[OFR2] CaMgLaAg (F-43m): energy of formation = -0.15 eV per atom
[GGA-PBEsol] sodium lithium aluminum iodide (Na2LiAlI4) (I4/mmm): energy of formation = -1.06 eV per atom